Σ3 (110) twist grain boundary in diamond-cubic C | PBEsol (remark: not checked against measurements) | work of separation 7.17 J/m²
pair of neutral N and Sc atoms in vacuum, lowest electronic state found, spin-unrestricted | scalar-relativistic ωB97M-V (remark: unlike r2SCAN's) | net number of unpaired spins (0.125 Å apart) 2 | net number of unpaired spins (0.15 Å apart) 2 | net number of unpaired spins (0.2 Å apart) 2 | net number of unpaired spins (0.25 Å apart) 2 | net number of unpaired spins (0.3 Å apart) 2 | net number of unpaired spins (0.35 Å apart) 2
dissociation step *Ti(NH2)Cl2 → *TiCl2 + *NH2 on the (100) facet of TiN terminated by both N and Ti | RPBE//rev-vdW-DF2 | activation barrier from the adsorbed reactant 1.32 eV
adsorbed O2 on the clean p(2×2)-reconstructed Si0.5Ge0.5(100) surface with buckled dimers, coverage 0.82 per nm², intact | r²SCAN+rVV10 (remark: this method missed its lab check; one random arrangement of the alloy; at best metastable, as a reacted form is lower in r2SCAN+rVV10) | adsorption energy (negative if bound) -2.37 eV
monoclinic hafnium dioxide in #14, Ir_Hf, net spin 3 μB at charge +2 and 2 μB at charge +1, in a metastable form at charge +1 | HSE06 (remark: the spin is unsure) | mass-weighted displacement ΔQ between the charge states (+2/+1) 2.27 amu^½ Å | largest displacement of an atom between the charge states (+2/+1) 0.18 Å
Zr-Al compound Zr4Al3 in #191, r2SCAN structure | PBEsol | ballistic conductance per area (across the (0001) plane) 0.523 ×10¹⁵ S/m² | ballistic conductance per area (across the (10-10) plane) 0.370 ×10¹⁵ S/m² | ballistic conductance per area (across the (11-20) plane) 0.367 ×10¹⁵ S/m² | ballistic conductance per area (across the (10-11) plane) 0.506 ×10¹⁵ S/m²
N(CH3)2* → CH3NCH2* + H* on the Si-terminated tetragonal MoSi2(112) surface | RPBE//rev-vdW-DF2 | activation barrier from the adsorbed reactant 1.32 eV
aqueous cleavage of the Sb-O bond of Sb(OH)2-OSb(OH)2 (a cluster model of the native oxide of a III-V compound of Sb) by HF, 3 further explicit waters, etchant at 1 mol/L, associative path | LC-ωPBE-D3(BJ)/SMD//B3LYP-D4 (remark: this method missed its lab check) | Gibbs energy of the reactant complex relative to the separated reactants (25 °C) 16.8 kJ/mol | Gibbs energy of the first intermediate relative to the separated reactants (adduct, 25 °C) 29.5 kJ/mol | Gibbs energy of the second transition state relative to the separated reactants (2 H transfers, 25 °C) 33.5 kJ/mol | Gibbs energy of the second intermediate relative to the separated reactants (adduct, 25 °C) 2.4 kJ/mol | Gibbs energy of the product complex relative to the separated reactants (25 °C) 4.5 kJ/mol